silicon–carbon bond scission by the OH⁻ ion in water for SiC or SiCO modeled as the cluster SiF3-CH2Si(OH)3 (3 further explicit waters, etchant at 1 mol/L, associative path) was studied in ωB97M-V/SMD//B3LYP-D4 (remark: this method missed its lab check; the change with temperature is unreliable), where its Δ‡G at 80 °C (greatest increase from the reactants or any preceding local minimum, counting those off the path) equals 141.4 kJ mol⁻¹ and its log10 of the Eyring rate constant per bond (s⁻¹) at 80 °C and 1 M etchant equals -8.1.
K at an interstitial site (K_{i}) in ordered Mg0.125Zn0.875Se [F-43m, #216] (an ordered alloy) was studied in DFT-r2SCAN, where its QTAIM charge of the K atom with the defect in the +1 charge state equals 0.67 e.
Within r2SCAN+rVV10, rocksalt ZnO with 4 Zn replaced by Be in a supercell of 16 formula units (one quasi-random cell, stress-free, space group P1) (remark: not checked against measurements; the rock-salt cell is probably only metastable; the rock-salt cell is far from its ideal form; functionals give different forms of the rock-salt cell) is found to have an effective coordination number of Zn of 4.9, a largest zinc shift from the ideal position of 0.45 Å and a largest oxygen shift from the ideal position of 0.88 Å.
A Ti atom (in Br2Ti; bonded to 2 Br, and to 2 O of the surface) of the adsorbed product of the step O-H* + O-TiBr3* → (O)2TiBr2* + HBr (earlier: TiBr4 binds at O-H and loses Br as HBr) on amorphous SiO2 with 4.1 OH groups/nm² (coverage 0.69 per nm²) was studied in r2SCAN ΔSCF on r2SCAN+rVV10 geometries (remark: not checked against measurements; one small patch, and a learned potential made the glass; the surface is metastable, as it has a lower form; the product may have lower forms; less sure for a transition metal in a compound), where its Ti 2p3/2 CLS relative to Ti coordinated to 4 Br in an isolated TiBr4 molecule equals -0.40 eV, its initial-state contribution to the Ti 2p3/2 core-level shift relative to Ti bonded to 4 Br in gas-phase TiBr4 equals -0.18 eV and its screening term in ΔE_B(Ti 2p3/2) relative to Ti bound to 4 Br in TiBr4(g) equals -0.22 eV.
the Ni-decorated Σ13(431)/[-111] STGB in bcc-Mo (substituting for Mo, 3.95 solute atoms per nm²) was studied in LAK + Landauer transport (remark: the same calculation in r2SCAN missed its lab check on pure metals' clean boundaries; may not be converged), where its ΔRA relative to the clean boundary equals 0.036 fΩ m², its Sharvin-corrected specific resistance equals 0.898 fΩ m², its average probability of electron reflection equals 50.5 % and its Landauer conductance divided by cross-sectional area equals 0.5626 ×10¹⁵ S/m².
Within rev-vdW-DF2, O3 on CH2CHCH2/Ir(111) at a precoverage of 2.9 CH2CHCH2/nm² (1.03 nm² cell) (remark: an adsorbed state may be short-lived; it may split as it lands) is found to have a d_min(O–Ir), adsorbate O to surface Ir of 1.99 Å and a longest O-O bond length in the adsorbate of 1.48 Å.
Within PBEsol on rescaled r2SCAN geometries, cleavage fracture on a (111) plane decorated with As_Si substitutional defects in silicon [Fd-3m, #227] (3.9 As per nm² or 1 per 2 primitive cells of the plane, neutral cell, cut between atomic planes 2.36 Å apart) (remark: not checked against measurements) is found to have a W_sep(with As) − W_sep(pure) per As atom for rigid cleavage of -1.60 eV, a maximum traction under rigid separation (estimated at the r2SCAN peak-traction opening) of 15.8 GPa and a relative change in cohesive strength vs. the pure crystal (estimated at the r2SCAN peak-stress separation) of -26.0 %.
A Mg–Zn defect pair (Mg_{In}–Zn_{In}) in c-indium oxide (charge -1, spin 1/2, on the In site with 6 O at a mean 2.18 Å and the In site with 6 O at a mean 2.19 Å, about C1 symmetry, nucleus: O with 1 Zn at 2.10 Å, 1 Mg at 2.12 Å and 2 In at 2.14 to 2.20 Å, 2.87 Å from the atom with the most spin) was studied in r2SCAN on HSE06 geometries (remark: this charge is never the stable one), where its ¹⁷O nuclear quadrupole coupling e²Qq/h equals -2.63 MHz and its site spin magnetisation (Voronoi-cell integration) equals 0.052 electrons.
Within r2SCAN-D4//ωB97X-D3(BJ), the gas-phase dissociative ionization e⁻ + YEt2(NH2) → YEt2⁺ + NH2 + 2 e⁻ (remark: not checked against measurements) is found to have a thermochemical reaction threshold ΔE(0 K) of 9.16 eV.
A surface Hf atom (bonded to 6 O, and to F of the adsorbate; 1.1 Å below the adsorbate-free surface's top heavy atom) beside intact adsorbed CHF3 on bare monoclinic HfO2(-111) (coverage 0.76 per nm²) was studied in PBEsol ΔSCF on r2SCAN+rVV10 geometries (remark: its lab check passed, but had no case like this; less sure for a transition metal in a compound), where its Hf 4f7/2 core-level shift with respect to the substrate line equals 0.29 eV.
decomposition of adsorbed CCHCHCHCC to adsorbed CCHCHCHC and adsorbed atomic carbon on Al/Ru-terminated RuAl(110) was studied in r2SCAN+rVV10//rev-vdW-DF2 (remark: the same calculation in rev-vdW-DF2 missed its lab check; the slab's lower magnetic state isn't used), where its activation energy (E_a) relative to the adsorbed reactant state equals 1.20 eV.
the gas-phase dissociation LaCl2(NEt2) → LaCl(NEt2) + Cl was studied in ωB97M-V//ωB97X-D3(BJ) (remark: not checked against measurements), where its ΔE_diss(0 K) equals 5.44 eV.